the reaction CH2CO* + O* → CHCO* + OH* on W(110); rev-vdW-DF2; C-H bond length in the transition state (breaking bond): 1.52 angstrom; H–O distance in the transition state, forming bond: 1.29 angstrom; modulus of the imaginary harmonic frequency of the transition structure on a rigid slab: 1503 cm-1; q_Bader(ads) at the TS: -2.21 e; ZPE correction to the forward barrier: -0.18 eV